The etch step Cl2(g) → Cl (on a further Ge) + Cl (on a further Ge), with the surface's Ge-Ge and Ge-Ge parted, and Ge-H formed (the first reaction of Cl2 near the Ge-Ge back bond of (*Ge)GeCl3; once the site has reacted with 2 HCl) on H-terminated Ge(111) (one H per surface Ge atom) (supercell cross-section 1.25 nm²) was studied in transition-state theory on rev-vdW-DF2//r²SCAN+rVV10 (remark: r2SCAN+rVV10 missed its lab check on barriers; another bond may react more easily), where its log10 of the forward rate per vacant site (s⁻¹) from the gas at a reactant partial pressure of 1 Torr and 25 °C equals 2.6, its log10 of the forward rate per vacant site (s⁻¹) from the gas at a reactant partial pressure of 1 Torr and 250 °C equals 2.8, its log10 of the forward rate per vacant site (s⁻¹) from the gas at a reactant partial pressure of 1 Torr and 600 °C equals 3.1, its log10 of the rate constant in s⁻¹ for passage from the adsorbed state through the TS at 25 °C equals 7.3, its log10 of the rate constant in s⁻¹ for passage from the adsorbed state through the TS at 250 °C equals 9.6 and its log10 of the rate constant in s⁻¹ for passage from the adsorbed state through the TS at 600 °C equals 10.9. The ligand transfer F* + SiCl3(CH3) → Cl* + SiFCl2(CH3), which hands Cl to a top Si atom (originally bonded to 3 O and 1 F) on amorphous-phase SiO2, θ(F) = 4.1 nm⁻² (1.45 nm^2 surface supercell) was studied in transition-state theory on ωB97M-V//r²SCAN+rVV10 with a CCSD(T) cluster correction (remark: r2SCAN+rVV10 missed its lab check on barriers; one patch of a glass that a learned potential made; the surface is metastable, as it has a lower form), where its base-10 logarithm of the forward rate per unoccupied site in s⁻¹, from the gas at 1 Torr, 150 °C equals -20.0, its base-10 logarithm of the forward rate per unoccupied site in s⁻¹, from the gas at 1 Torr, 250 °C equals -16.1, its base-10 logarithm of the forward rate per unoccupied site in s⁻¹, from the gas at 1 Torr, 350 °C equals -13.5, its lg(k/s⁻¹) at 150 °C, reactant already adsorbed equals -14.3, its lg(k/s⁻¹) at 250 °C, reactant already adsorbed equals -9.3 and its lg(k/s⁻¹) at 350 °C, reactant already adsorbed equals -6.0.